With HSE12, we obtain for ordered Rb0.5K0.5CO (space group Cmcm) (remark: doubtful: it includes the strain energy of another functional's geometry) an enthalpy of mixing ΔH_mix from the I4/mmm end members KCO and RbCO of 5.457 meV/atom.
Calculations on RbK3C4O4 (space group Amm2) with HSE12 (remark: doubtful: it includes the strain energy of another functional's geometry) yield an enthalpy of mixing ΔH_mix from the I4/mmm end members KCO and RbCO of 4.918 meV/atom.